alpha-Al₂O₃, Ca_{Al}-Hᵢ pair, charge +1, spin 1/2, about C1 symmetry, nucleus: Al with 6 O at 1.79 to 2.24 Å, 2.24 Å from the atom with the most spin by HSE (remark: the isotropic part lacks core polarization) → smallest-magnitude principal value of the ²⁷Al hyperfine tensor -20.3 MHz, ²⁷Al principal hyperfine constant Aii (middle in magnitude) -21.3 MHz, largest-magnitude principal value of the ²⁷Al hyperfine tensor -21.8 MHz
AlN, S_{N}-Si_{Al} pair, charge +1, spin 1/2, about Cs symmetry, nucleus: Al with 4 N at 1.88 to 1.91 Å, 3.17 Å from the atom with the most spin, mean of 2 alike by HSE (remark: the isotropic part lacks core polarization) → smallest-magnitude principal value of the ²⁷Al hyperfine tensor 17.4 MHz, ²⁷Al principal hyperfine constant Aii (middle in magnitude) 17.9 MHz, largest-magnitude principal value of the ²⁷Al hyperfine tensor 21.8 MHz